First-principles data

Formula, Symmetry, System, Method, Remark, Result
monoclinic HfO₂(1̄11) hydroxylated to 2.3 bridged and 2.3 terminal OH groups/nm², -, "N atom (bonded to 2 C and Si, and to Hf of the surface) of intact adsorbed SiH2(NMe2)2, at a coverage of 0.76/nm²", PBEsol ΔSCF on r²SCAN+rVV10 geometries, "its lab check passed, but had no case like this; a bond of the surface opens", "core-level N 1s binding energy (from the vacuum level of the adsorbate-free surface, calibrated to one measured line) 403.92 eV"
amorphous InGaZnO₄, -, "In atom (bonded to 5 O; to 6 O without the defect; 3.93 Å from the defect) at an O vacancy with one H 2.2 Å away (charge -1; as H on metal; the missing O was bonded to 1 In, 1 Ga and 1 Zn; the metals nearest to the vacant site are In at 1.6 Å, Ga at 1.7 Å, Zn at 2.5 Å, Zn at 2.7 Å and Ga at 3.7 Å)", DFT-r2SCAN, "such values missed their lab check, which had only other elements; a learned potential made the glass; metals trap two of the electrons, and in HSE06 such forms are almost never as stable as charge +1", quadrupole coupling C_Q of ¹¹⁵In 159 MHz; field-gradient asymmetry η 0.55
F migration in bulk Mo, -, -, DFT-PBEsol, the same calculation in r2SCAN missed its lab check, migration barrier of the interstitial F 0.24 eV
Si₀.₅Ge₀.₅(100)(2×1) with two Cl per dimer (one on each atom), -, "etch step (*Si)GeCl3 → *SiCl + GeCl2(g) (GeCl2 leaving; once the site has reacted with 2 HCl), initial-state bond distances at the Ge site: 2.15, 2.15 and 2.15 Å to Cl, 2.43 Å to Si, with two of these bonds (2.15, 2.43 Å) breaking, surface cell of 1.22 nm²", transition-state theory on RPBE//r²SCAN+rVV10, r2SCAN+rVV10 missed its lab check on barriers; includes the strain of a crowded layer; one random arrangement of the alloy, log10 of the rate constant of crossing the barrier in s⁻¹ (25 °C) 2.4; log10 of the rate constant of crossing the barrier in s⁻¹ (250 °C) 6.9; log10 of the rate constant of crossing the barrier in s⁻¹ (600 °C) 9.3
(110)-oriented ZnF₂ surface, -, "ligand transfer F* + SiCl2(CH3)2 → Cl* + SiFCl(CH3)2, which hands Cl to a top Zn atom (originally bonded to 5 F), lateral cell area of 1.65 nm²", rev-vdW-DF2//r²SCAN+rVV10, not checked against measurements, energy of the most strongly bound state found (relative to the separated reactants) -1.64 eV; reaction energy (from the most strongly bound state found to the separated products) 0.92 eV
HfZrO4, P-1, "Pd on Zr's site, an ordered alloy", DFT-r2SCAN, -, "distance from the Pd atom to its nearest neighbour, O (charge -2) 1.97 Å; displacement of the Pd atom from the lattice site (charge -2) 0.79 Å; distance from the Pd atom to its nearest neighbour, O (charge -3) 2.07 Å; displacement of the Pd atom from the lattice site (charge -3) 0.80 Å; distance from the Pd atom to its nearest neighbour, O (charge -4) 1.97 Å; displacement of the Pd atom from the lattice site (charge -4) 1.26 Å"
Si vacancy with added 2 H near the interface of HfO₂ on Si(001), -, "interface 1 (HfO₂ on the upper Si(001) face), 3.1 Å into the Si", HISS, one site in one model; includes a wider rearrangement of the stack; its rebonding leaves an atom further out short of a bond; the passivant doesn't stay bonded at the defect; its depth differs with its charge; not checked against measurements, binding energy (positive if bound) relative to 2 free H atoms (charge +2 before and after) 3.73 eV; binding energy (positive if bound) relative to 2 free H atoms (Fermi level at the VBM of Si) 5.84 eV
rhombohedral LaAlO3, R-3c, "F on O's site next to Mg on Al's site, in its lowest form at each charge", HSEsol, "rough, as the host's stress is far from linear; not checked against measurements", "relaxation volume (charge +2, Fermi level at the valence band top) 8.6 Å³; relaxation volume (charge +2, Fermi level at the conduction band bottom) 5.1 Å³"